formula, symmetry, case, functional, remark, electron band mass [m_0], experiment
PbMg₂Se₃, P3̄m1, -, LDA (VWN)+SOC, -, 0.27, -
As₂Sb₂S₃Te₃, Cm, -, DFT-PBEsol, -, 0.14, -
HfSiC₂, P3m1, -, DFT (r2SCAN), -, 0.35, -
Sr₂ZrSnO₆, I4/m, "(001)-plane biaxial strain: +1.5%, cell clamped out of plane", DFT-PBEsol, -, 0.50, -
ordered Ga₁.₅In₀.₅O₃, R3, -, DFT (r2SCAN), -, 0.23, -
InGa₄AlN₆, P3m1, -1% uniaxial strain parallel to [0001], revPBE, -, 0.18, -
Pb₂Hg₂S₃Se, P3m1, P = 4.5 GPa, DFT-PBEsol, -, 0.14, -
Ge2SiN4, Pm, "+3% biaxial strain in the (001) plane, other dimensions held", PBE+D3(BJ), -, 0.31, -
Li5AgO2S, P4/mmm, "+1.5% uniaxial strain along [100], other dimensions held", DFT-PBE, doubtful, 0.77, -
TiSiO4, F-43m, -, DFT-PBE, -, 3.82, -
Sr₃Hf₂SnO₉, P4/mmm, strained +3.6% in shear between [110] and [001], DFT (r2SCAN), -, 0.43, -
GeC, R-3m, at 4.5 GPa, DFT (LDA), -, 0.20, -
InGa₂AlSe₄, P3m1, -, DFT (LDA), -, 0.10, -
MgNiO2, R-3m, +2.4% biaxial strain in the (0001) plane, mBJ, doubtful, 2.36, -
ordered AlAs₀.₇₅Sb₀.₂₅, R3m, -, DFT-PBEsol, -, 0.09, -
aluminum antimonide (AlSb), -, -0.5% uniaxial strain parallel to [111], DFT (r2SCAN), "doubtful: the k-points may have missed a band edge, or a crossing of bands", 0.34, unstrained AlSb (F-43m): electron mass = 0.39 m_e (300 K)
ZrPtS₄, P2/m, -, PBE+D3(BJ), -, 0.41, -
TaNbO₅, P2/m, P = 20 GPa, DFT-PBE, -, 0.98, -
stishovite (SiO2), P42/mnm, -, DFT (LDA), -, 0.44, "SiO2 (amorphous): electron mass = 0.5 m_e (film, tunnelling effective mass, thermally grown thin oxide, Fowler-Nordheim tunnelling)"
Pb5Se2Te3, C2/m, -, DFT (LDA), doubtful: the gap is so narrow that the bands may be inverted, 0.11, -
MgAl₂SiO₆, P3̄m1, ε_biax = -1.5% in the (0001) plane, DFT (r2SCAN), -, 0.48, -
PZT 50/50 (Pb₂ZrTiO₆), P4/mmm, -, DFT-PBE, doubtful, 0.76, -
Zn₃S₂Se, Cm, -, DFT (r2SCAN), -, 0.18, -
PbSi₂N₄, Pm, -, GFN1-xTB (tight binding), -, 1.01, -
arsenic pentoxide (As₂O₅), Fdd2, -, DFT-PBEsol, -, 0.45, -
Tl₆NbAsSe₈, P4̄3m, -, GLLB-SC, -, 0.45, -
Li4HfCO6, C2, -, r2SCAN+rVV10, -, 1.51, -
Ba₂ZnS₃, Pnma, -, DFT-PBE, -, 0.57, -
Rb₂GeSe₃, C2/m, ε_biax = -1.5% in the (001) plane, DFT-PBEsol, -, 0.91, -
BaAl₂ZrO₆, P4/mmm, -, DFT-PBE, -, 0.61, -
MnSbS3, R-3, "-2.4% biaxial strain in the (0001) plane, other dimensions held", rVV10, -, 0.81, -
rubidium hydroxide (RbOH), Cmcm, strained +1.5% in shear between [010] and [001], DFT (LDA), -, 0.39, -